DFT results

Task: estimate the PBEsol result for monoclinic PbCd$_5$S$_2$Se$_4$ (Cm, monoclinic).
Answer: calculated largest E$_g$ near the Fermi energy 0.707 eV and calculated gap between the highest occupied and lowest unoccupied levels 0.707 eV

Q: What does r2SCAN give for trigonal Nb$_2$Ru (10-10) (P-3m1, trigonal) (11.7 Å thick film)?
A: The surface energy γ is 2.7 J/m^2.

Q: What does r²SCAN-L give for a Sb substitutional on Si (Sb$_{Si}$) (9-fold site) in hexagonal MgRh$_6$Si$_4$ (P-6m2, hexagonal) (1 of 12 replaced)?
A: The density of states N(E) averaged over approximately E$_F$ ± 0.4 eV is 0.383 states/eV per atom.

Task: estimate the PBEsol result for rhombohedral CdCrF$_6$ (R-3, rhombohedral).
Answer: calculated largest E$_g$ near the Fermi energy 2.018 eV and calculated gap between the highest occupied and lowest unoccupied levels 0.000 eV

Task: estimate the PET-MAD-S 1.6 (machine-learned potential) result for CsLiTlBi (R3m).
Answer: polycrystalline shear modulus in the Voigt-Reuss-Hill approximation 10.03 GPa, isotropic Young's modulus in the Voigt–Reuss–Hill (VRH) scheme 25.27 GPa, elastic stiffness c11 33.16 GPa, elastic stiffness c12 12.88 GPa, elastic stiffness c13 9.64 GPa and elastic stiffness c33 28.42 GPa

Q: What does PBEsol give for tetragonal ZrCuGeAs (P4/nmm, tetragonal)?
A: The density of states N(E) averaged over approximately E$_F$ ± 0.2 eV is 0.145 states/eV per atom.

Task: estimate the r²SCAN+rVV10 result for a Ru substitutional on Zr (Ru$_{Zr}$) in 1T-ZrTe$_2$ (P-3m1, trigonal) (1 of 9 replaced).
Answer: substitution energy 3.4 eV

Task: estimate the HSE06 result for a thin film exposing the (001) face of Fe$_2$Pt (thickness ≈ 11 Å, Ni substituted for the outermost Fe) (remark: doubtful).
Answer: electron work function 4.6 eV

Q: What does SG4 give for tetragonal Y$_4$CSn$_2$ (100) (I4/mmm, tetragonal) (11.8 Å thick film)?
A: The calculated band gap E$_g$ is 0.0 eV.

Q: What does r2SCAN give for a neutral P vacancy defect (Vac$_{P}$) in tetragonal CaPt$_3$P (I4mm, tetragonal) (25-atom supercell, elemental reference states)?
A: The E$_{form}$ is 2.5 eV.

Q: What does N12 give for a Bi substitutional on Si (Bi$_{Si}$) in tetragonal LaCu$_2$GeSi (I4mm, tetragonal) (1 of 5 replaced) (remark: doubtful: it includes the strain energy of another functional's geometry)?
A: The substitution energy is 1.2 eV.

Task: estimate the PBEsol result for a neutral Sc vacancy defect (Vac$_{Sc}$) in monoclinic ScInGaN$_3$ (Cc, monoclinic) (36 atoms/cell).
Answer: net magnetic moment of the simulation cell (spin only) 3 μ_B and maximum local spin moment 0.554 μ_B

Task: estimate the r²SCAN+SOC result for a neutral Ir vacancy defect (Vac$_{Ir}$) (site 2 of 2) in orthorhombic Y$_2$Ir$_4$RhB$_4$ (Fmmm, orthorhombic) (33 atoms/cell).
Answer: density of states N(E) averaged over approximately E$_F$ ± 0.4 eV 0.240 states/eV per atom

Task: estimate the PBEsol result for a Re substitutional on Nb (Re$_{Nb}$) in Cu3Au-type NbIr$_3$ (1 of 8 replaced).
Answer: substitution energy 2.2 eV

Q: What does TM give for Sn substituting for In in MnAu5In (P4/mmm) (1 in 4)?
A: The density of states N(E) averaged over approximately E$_F$ ± 0.4 eV is 0.429 states/eV per atom, the degree of spin polarisation around E$_F$ is -23.31 %, the net magnetic moment of the simulation cell (spin only) is 17.83 μ_B and the maximum local spin moment is 4.139 μ_B.

Q: What does HSE06 give for YRhAl5 (P4/mmm)?
A: The density of states N(E) averaged over approximately E$_F$ ± 0.4 eV is 0.229 states/eV per atom, the polycrystalline shear modulus in the Voigt-Reuss-Hill approximation is 70.62 GPa, the isotropic Young's modulus in the Voigt–Reuss–Hill (VRH) scheme is 172.0 GPa, the elastic stiffness c11 is 201.9 GPa, the elastic stiffness c12 is 45.05 GPa and the elastic stiffness c13 is 52.71 GPa.

Q: What does HSE06 give for trigonal Ga$_2$Al$_2$NP$_3$ (P3m1, trigonal)?
A: The calculated E$_g$ (direct) is 0.892 eV and the directionally averaged hole effective mass (harmonic mean) is 0.336 m_e.

Q: What does SevenNet-0 (machine-learned potential) give for tetragonal Zr$_3$TiCo$_4$Ni$_4$Zn$_4$ (I-42m, tetragonal) (remark: doubtful: it relaxed to a cell whose proportions differ from the given one's by over 8%)?
A: The volume is 14 Å³/atom.

Q: What does HSE06 give for orthorhombic Rb$_2$AsH (Cmcm, orthorhombic)?
A: The calculated largest E$_g$ near the Fermi energy is 1.626 eV and the calculated gap between the highest occupied and lowest unoccupied levels is 1.626 eV.

Task: estimate the MS-PBEl result for hexagonal MgZnGa (11-20) (P-6m2, hexagonal) (13.0 Å thick film).
Answer: electron work function 4.2 eV

Q: What does HSE06 give for Ga substituting for In in InAl2As3 (Cc) (1 in 8) (remark: doubtful: it includes the strain energy of another functional's geometry)?
A: The substitution energy is -0.1 eV.

Task: estimate the r²SCAN+D3(BJ) result for tetragonal Sc$_3$Pd$_2$Cu (P4/mmm, tetragonal).
Answer: volume 17 Å³/atom

Task: estimate the r2SCAN result for Al2Ge2O7 (Fd-3m) (remark: doubtful).
Answer: directionally averaged hole effective mass (harmonic mean) 0.896 m_e

Task: estimate the PBEsol result for cubic MgRhCuSn (110) (F-43m, cubic) (6.7 Å thick film).
Answer: surface energy γ 1.1 J/m^2